crystal; symmetry; method; average nearest-neighbor distance around In (CN = 4) [angstrom]
In3AlP2As2; No. 6; PBE; 2.612
In2GaAlP3As; No. 8; PBE; 2.566
ordered In1.5Al0.5O3; No. 8; PBEsol; 2.094